DFT results

[r2SCAN+rVV10] Si(100)-(2×1) with H-Si-Si-H surface dimers, reaction Si-H* + MgCp2 → Si-Mg(C5H5)* + CpH (ligand exchange on a hydrogen-ended surface), in-plane supercell area 1.18 nm² (remark: not checked against measurements): energy of adsorption before reaction, with negative values for bound states = -0.48 eV, reaction energy from separated reactants to separated products = 0.72 eV, ΔE_rxn from the separated reactants to the adsorbed products, prior to desorption = 0.30 eV, desorption energy of the gaseous product = 0.41 eV
[rev-vdW-DF2//r2SCAN+rVV10] α-cristobalite SiO2(101) with 4.9 single silanols per nm², reaction O-SiMe3* + NH2 → O-SiMe2(CH2)* + NH3 (hydrogen abstraction by a radical; following O-H* + SiMe3(NMe2) → O-SiMe3* + HNMe2; the grafted Si is bonded to one O of the surface), 1.63 nm² cell (remark: not checked against measurements): energy of adsorption before reaction, with negative values for bound states = -0.47 eV, reaction energy from separated reactants to separated products = -0.40 eV, ΔE_rxn from the separated reactants to the adsorbed products, prior to desorption = -0.55 eV, desorption energy of the gaseous product = 0.15 eV